Calculated properties

ωB97M-V//ωB97X-D3(BJ) run on dissociation of GeCl3I⁻ into GeCl2I and Cl⁻ in the gas phase (remark: not checked against measurements) finished: dissociation energy at 0 K = 2.35 eV
PBEsol on r²SCAN geometries run on Be substituting for W in amorphous WN, mean across local environments, one per site (remark: not checked against measurements; a learned potential made the glass) finished: substitution energy (against bulk Be and bulk W) = -0.13 eV
r²SCAN+rVV10 on r²SCAN geometries run on interstitial Be in amorphous InGaZnO4, Fermi level at the middle of the band gap (remark: not checked against measurements; a learned potential made the glass) finished: most stable charge state = 2 e
harmonic transition-state theory on r²SCAN+rVV10//rev-vdW-DF2 run on CH2C(CH2)NC(ads) → CH2CCH2(ads) + CN(ads) on δ-Ni2Si(100) with Ni termination, axes b < a < c (remark: the same calculation in rev-vdW-DF2 missed its lab check on barriers) finished: log10 of the forward rate constant in s⁻¹ (200 °C) = -1.0, log10 of the forward rate constant in s⁻¹ (300 °C) = 1.6, log10 of the forward rate constant in s⁻¹ (400 °C) = 3.5, log10 of the backward rate constant in s⁻¹ (300 °C, per site at unit coverages) = 0.3
ωB97M-V//ωB97X-D3(BJ) run on the gas-phase dissociative electron attachment e⁻ + AlCl2(OSiH3) → AlCl2⁻ + SiH3O (remark: not checked against measurements) finished: thermochemical threshold energy at 0 K = 3.28 eV
LAK on r²SCAN geometries run on amorphous In-Ga-Zn-O (In:Ga:Zn = 3:1:2), O atom (bonded to 1 In, 1 Ga and 1 Zn; 3.30 Å from the defect) at an O vacancy holding one H (charge +1; as H on metal; the missing O was bonded to 3 In; nearest metals In at 2.0 Å, In at 2.3 Å, In at 2.5 Å, Zn at 3.6 Å and In at 3.7 Å) (remark: such values missed their lab check; a learned potential made the glass) finished: quadrupole coupling C_Q of ¹⁷O = 4.38 MHz
RPBE//r²SCAN+rVV10 run on AlN(10-10), with one F on each top Al and one H on each top N, after replacing 1.1 N per nm² by 3 F each, reaction N(surface) + 3/2 F2(g) → 3 F(surface) + 1/2 N2(g), lateral cell area of 0.93 nm² (remark: not checked against measurements; a rebuilt layer, which a real surface needn't reach) finished: mean reaction energy (from zero up to this coverage) = -9.26 eV
r²SCAN run on diamond cubic Si, Bi–F defect pair (Bi_Si–F_i), in the q = 0 charge state (remark: such values missed their lab check; one k-point can split like atoms by about 0.3 eV; the frozen core may make Si's shifts 10 to 20% too large) finished: initial-state Si 2p binding-energy shift from the perfect crystal (mean over 3 atoms 5.9 Å from the defect's centre) = -0.19 eV
HSE06 ΔSCF on r²SCAN+rVV10 geometries run on hydroxylated alpha-phase Al2O3 (0001) with 15.3 × 10¹⁴ bridging OH groups per cm², surface O atom (bonded to 2 Al, and to Al of the adsorbate; accepting an H bond from O; 0.1 Å above the adsorbate-free surface's top heavy atom) beside the adsorbed product of the step O-AlEt2* + H2O → O-AlEt(OH)* + C2H6 (earlier: AlEt3 monomer binds at O-H and loses Et as C2H6), surface coverage 0.73 nm⁻² (remark: its lab check passed, but had no case like this; the product may have lower forms) finished: core-level O 1s binding energy (from the vacuum level of the adsorbate-free surface, calibrated to one measured line) = 534.07 eV, core-level O 1s binding-energy shift (relative to the substrate's own line) = -0.09 eV
transition-state theory on PBE0-D3(BJ)//ωB97M-V run on gas-phase reaction BiH2I → BiH + HI (remark: not checked against measurements; the products need a change of spin) finished: log10 of the high-pressure rate constant in s⁻¹ (200 °C) = -0.3, log10 of the high-pressure rate constant in s⁻¹ (300 °C) = 2.2, log10 of the high-pressure rate constant in s⁻¹ (400 °C) = 4.0
r²SCAN+rVV10 run on Nb(110) + 7.3 F nm⁻² (terrace), etch step *NbF2 + *F → NbF3(g) (the Nb is an adatom, and takes F from the terrace), lateral cell area of 1.23 nm² (remark: not checked against measurements) finished: reaction energy (to the adsorbed products, before desorption) = 0.72 eV
HSE06 (partly with r²SCAN force constants) + T-matrix and Boltzmann transport run on cubic AsB, substitutional W impurity at the B site (WB), q = -1, W relaxed into a vacancy–W_i-like complex, phonon–electron scattering omitted, n_def = 1 × 10^20 cm^-3 (remark: the same calculation in r2SCAN missed its lab check on dopants that give free carriers; rough, as its electronic state depends on the k-points; rough, as it relaxed to another structure than r2SCAN's; that move may be an artifact of one k-point) finished: mean phonon-defect scattering rate from the force-constant change alone (1.5 THz) = 1.2 ns⁻¹, mean phonon-defect scattering rate from the force-constant change alone (2 THz) = 4.8 ns⁻¹, mean phonon-defect scattering rate from the force-constant change alone (3 THz) = 72 ns⁻¹, mean phonon-defect scattering rate from the force-constant change alone (4 THz) = 230 ns⁻¹, mean phonon-defect scattering rate from the force-constant change alone (6 THz) = 170 ns⁻¹, mean phonon-defect scattering rate from the force-constant change alone (8 THz) = 140 ns⁻¹